Calculated properties

crystal  space group  case  theory  result  expt.
Na3Cr5O8  P63/mmc  -  r2SCAN+U  ΔH_f -2.2 eV atom⁻¹  -
BiU2N2  I4/mmm  -  r2SCAN+rVV10  ΔH_f -1.4 eV atom⁻¹  -
CuNiBr4  Pc  -  r2SCAN+U+rVV10  average volume per atom 24 Å^3/atom  -
YCoB4  Cmmm  -  DFT (r2SCAN)  ΔH_f -0.6 eV atom⁻¹  -
MgTiN2  P2/c  -  DFT (PBE)  calculated smallest valence-to-conduction band separation at the same k-point 0.86 eV  -
BaCeO3  Pnma  no spin  DFT (r2SCAN)  rigidity modulus 50.8 GPa; Young's modulus of elasticity 134 GPa  -
HfTaMn4  F-43m  -  DFT (r2SCAN)  maximum on-site magnetic moment 2.39 μB; saturation magnetization 0.00 T; modulus of the electron spin polarization P(E_F) 0.0 %  -
rhenium trioxide  Fd-3m  -  DFT (PBE)  density 5.80 g/cm3; formation energy ΔE_cp relative to the most competing phases 175 meV atom⁻¹; crystal binding energy relative to isolated atoms 5.80 eV atom⁻¹; D(E_F) 0.62 per eV per atom  ReO3 (Pm-3m): density = 7.43 g/cm³
zircon-type yttrium chromate(V)  -  -  r2SCAN+U  density 4.31 g/cm3; formation energy ΔE_cp relative to the most competing phases -8 meV atom⁻¹  -
InSn2GeTe  P-3m1  -  r2SCAN+rVV10  average volume per atom 33 Å^3/atom  -
SnTaS2  P63/mmc  -  r2SCAN+rVV10  density 7.28 g/cm3; formation energy ΔE_cp relative to the most competing phases -19 meV atom⁻¹; crystal binding energy relative to isolated atoms 5.46 eV atom⁻¹; D(E_F) 0.24 per eV per atom  density = 7.31 g/cm³ (density from cell, neutron powder diffraction)
RhBeAl  P-62m  -  DFT (r2SCAN)  density 6.23 g/cm3; crystal binding energy relative to isolated atoms 4.83 eV atom⁻¹; D(E_F) 0.302 per eV per atom  -